Calculated properties

* Cs6TaP4 in P63mc: hybrid DFT (HSE06) computed band-gap energy 0.2 eV
* Ca2 Ni2 P1 in C2/c, no. 15: DFT (r2SCAN) intensity reflection coefficient at 450 nm 42 %, intensity reflection coefficient at 550 nm 49 %, intensity reflection coefficient at 633 nm 50 %, intensity reflection coefficient at 650 nm 50 %